1. ScPdAs in F-43m, cubic: LDA K0 130 GPa
2. MgY2SnO6 in R-3, rhombohedral: LDA K0 116 GPa
3. BeMg3Se2Te2 in Pmm2: PET-OMat-S+D3(BJ) (machine-learned potential) K0 48 GPa
4. CaLaZnSbO6 in Cm: r²SCAN K0 151 GPa
5. Y3CuZn2 in P4/mmm, tetragonal: MACE-MPA-0 (machine-learned potential) K0 62 GPa
6. Ca3AlO in Pm-3m, cubic: GGA-PBEsol K0 55 GPa
7. Tl2Al2SeTe3 in P3m1, trigonal: rVV10 K0 24 GPa
8. YCuAl5 in P4/mmm, tetragonal: HSE K0 83 GPa
9. AuPO4 in I-4, tetragonal: GGA-PBEsol K0 60 GPa
10. SrCaAlGa in F-43m, cubic: HSE K0 34 GPa
11. In5PBi2Sb2 in C2/m, monoclinic: r²SCAN K0 20 GPa
12. Li2LaGaO4 in I-42m, tetragonal: MACE-MPA-0 (machine-learned potential) K0 106 GPa